- rutile TiO2 with 1 Mg for Ti and 1 O vacancy in 8 formula units, lowest arrangement found, stress-free, space group Cm, the ideal rutile cell's axes a ≤ b: PBEsol on r2SCAN+rVV10 geometries (remark: not checked against measurements) average BEC of O along a -2.72 e, bb component of the Born effective charge tensor averaged over O sites -2.72 e, average c-axis Born charge of oxygen -3.15 e
- rocksalt MgO with 8 Mg replaced by Sr in a supercell of 16 formula units, one quasi-random cell, stress-free, space group P1, pseudocubic axes a ≤ b ≤ c: PBEsol on r2SCAN+rVV10 geometries (remark: not checked against measurements) average BEC of O along a -2.19 e, bb component of the Born effective charge tensor averaged over O sites -2.19 e, average c-axis Born charge of oxygen -2.15 e
- Si-doped rutile TiO2 (3 Si replacing Ti in 8 formula units), one quasi-random cell, stress-free, space group P-1, the ideal rutile cell's axes a ≤ b: PBEsol on r2SCAN+rVV10 geometries (remark: not checked against measurements; functionals give different space groups) average BEC of O along a -2.49 e, bb component of the Born effective charge tensor averaged over O sites -2.47 e, average c-axis Born charge of oxygen -2.99 e
- perovskite-type BaTiO3, (001) film at -3% biaxial strain, space group P4mm, pseudocubic axes a ≤ b: PBEsol on r2SCAN+rVV10 geometries (remark: not checked against measurements) average BEC of O along a -3.23 e, bb component of the Born effective charge tensor averaged over O sites -3.23 e, average c-axis Born charge of oxygen -2.57 e
- rutile-structured TiO2 with 2 gallium substituted for titanium and 1 missing oxygen atom per 24 formula units, lowest arrangement found, stress-free, space group Amm2, the ideal rutile cell's axes a ≤ b: PBEsol on r2SCAN+rVV10 geometries (remark: not checked against measurements) average BEC of O along a -2.96 e, bb component of the Born effective charge tensor averaged over O sites -2.96 e, average c-axis Born charge of oxygen -3.62 e
- Zr-doped rutile TiO2 (1 Zr replacing Ti in 8 formula units), (001) film at -2% biaxial strain, space group C2/m, the ideal rutile cell's axes a ≤ b: PBEsol on r2SCAN+rVV10 geometries (remark: not checked against measurements) average BEC of O along a -3.13 e, bb component of the Born effective charge tensor averaged over O sites -3.13 e, average c-axis Born charge of oxygen -3.66 e
- C-doped rutile TiO2 (1 C replacing Ti in 8 formula units), stress-free, space group Cm, the ideal rutile cell's axes a ≤ b: PBEsol on r2SCAN+rVV10 geometries (remark: not checked against measurements) average BEC of O along a -2.56 e, bb component of the Born effective charge tensor averaged over O sites -2.54 e, average c-axis Born charge of oxygen -3.34 e
- perovskite-type CaHfO3, (111) film at 0% biaxial strain, space group P21/c, pseudocubic axes a ≤ b ≤ c: PBEsol on r2SCAN+rVV10 geometries (remark: not checked against measurements) average BEC of O along a -2.64 e, bb component of the Born effective charge tensor averaged over O sites -2.69 e, average c-axis Born charge of oxygen -2.69 e
- perovskite CaTiO3, (111) film at -2% biaxial strain, space group P21/c, pseudocubic axes a ≤ b ≤ c: PBEsol on r2SCAN+rVV10 geometries (remark: not checked against measurements) average BEC of O along a -3.15 e, bb component of the Born effective charge tensor averaged over O sites -3.12 e, average c-axis Born charge of oxygen -3.12 e
- Ca2ZrO4 (Ruddlesden-Popper), (001) film at +2% biaxial strain, space group Pbca, the ideal Ruddlesden-Popper cell's axes a ≤ b: PBEsol on r2SCAN+rVV10 geometries (remark: not checked against measurements) average BEC of O along a -2.57 e, bb component of the Born effective charge tensor averaged over O sites -2.57 e, average c-axis Born charge of oxygen -2.47 e
- NaCl-type MgO–BeO superlattice with (001) orientation, 2 and 1 cation planes in turn, stress-free, space group Cc, pseudocubic axes a ≤ b: PBEsol on r2SCAN+rVV10 geometries (remark: not checked against measurements; the rock-salt cell is probably only metastable; functionals give different forms of the rock-salt cell; functionals give different space groups) average BEC of O along a -1.88 e, bb component of the Born effective charge tensor averaged over O sites -1.95 e, average c-axis Born charge of oxygen -1.95 e
- Sr2TiO4 (Ruddlesden-Popper), (001) film at -3% biaxial strain, space group Cmce, the ideal Ruddlesden-Popper cell's axes a ≤ b: PBEsol on r2SCAN+rVV10 geometries (remark: not checked against measurements) average BEC of O along a -3.04 e, bb component of the Born effective charge tensor averaged over O sites -3.04 e, average c-axis Born charge of oxygen -2.54 e